First-principles data

compound & case & method & remark & energy of the transition state less that on the clean surface, both relative to the gas [eV] \\
\hline
reaction Ru(acac)2(CO)$_2$* → Ru(acac)(CO)$_2$* + acac* on Ru(0001) precovered with 7.5 O per nm² & 1.59 nm² cell, acac: acetylacetonate & optB88-vdW//rev-vdW-DF2 & the same calculation in rev-vdW-DF2 missed its lab check on clean surfaces' barriers; only an estimate, as no saddle converged; the clean surface's value is doubtful & 0.96 \\
H loss from adsorbed HCOOH to give HCOO* and H* on Mo(321) after preadsorption of 2.4 C5H5 per nm² & 1.67 nm² surface supercell & RPBE//rev-vdW-DF2 & the layer has a lower arrangement that the search missed; the clean surface's cell may differ in width & -0.03 \\